Simulation summary

ScAg3GaBi3 (Pm) was studied in r²SCAN+rVV10, where its E_f equals -0.16 eV/atom.
Within r2SCAN, Rb2SrBeH6 (P-1) is found to have an E_f of -0.42 eV/atom.
Within r2SCAN, ScMgNi5 (R3m) is found to have an E_f of -0.29 eV/atom.
garnet-type Mn3Cr2Ge3O12 was studied in r²SCAN+U, where its E_f equals -2.09 eV/atom.
Within r2SCAN, Tl4TiO4 (P2_1/c) is found to have an E_f of -1.60 eV/atom.
Zr2Te5 (Cmcm) was studied in r²SCAN+rVV10, where its E_f equals -0.68 eV/atom.
Within r2SCAN, Ti6FeC7 (R-3) is found to have an E_f of -0.70 eV/atom.
Within r2SCAN, Ba2GeS4 (Pnma) is found to have an E_f of -1.70 eV/atom.
Within r2SCAN, ZnCo3S8 (P6_3/mmc) is found to have an E_f of -0.35 eV/atom.
Within r2SCAN, Cu2RuO5 (C2/c) is found to have an E_f of -0.78 eV/atom.
Within r2SCAN, VFeSi (Pnma) is found to have an E_f of -0.42 eV/atom.
Ti3CrMn2C (Fd-3m) was studied in r2SCAN, where its E_f equals -0.37 eV/atom.
Cr2GaGe (P-4m2) was studied in r2SCAN, where its E_f equals -0.02 eV/atom.
Zr3CO4 (P2_1/m) was studied in r²SCAN+rVV10, where its E_f equals -3.02 eV/atom.
Within r²SCAN+rVV10, BiIn3Te6 (P2_1/m) is found to have an E_f of -0.36 eV/atom.
PtWSe4 (P-3m1) was studied in r²SCAN+rVV10, where its E_f equals -0.29 eV/atom.
Within r2SCAN, NaAg2Cu2Fe5Se10 (I-4) is found to have an E_f of -0.41 eV/atom.
Within r2SCAN, LiTa12O12 (P4/mmm) is found to have an E_f of -2.07 eV/atom.
Ga3TiO6 (R-3m) was studied in r²SCAN+U, where its E_f equals -2.24 eV/atom.
Within HSEsol, BaSb2Te4 (Fdd2) (no spin) is found to have an E_f of -0.58 eV/atom.
Cu2TiO4 (P2/m) was studied in r²SCAN+U+rVV10, where its E_f equals -1.85 eV/atom.
Within r²SCAN+rVV10, ScGa2CrSe6 (Cm) is found to have an E_f of -1.00 eV/atom.
Within r²SCAN+U+rVV10, AuVCl6 (P2_1/c) is found to have an E_f of -0.91 eV/atom.
Within r²SCAN+rVV10, CuGa2RhS5 (P2_1/m) is found to have an E_f of -0.71 eV/atom.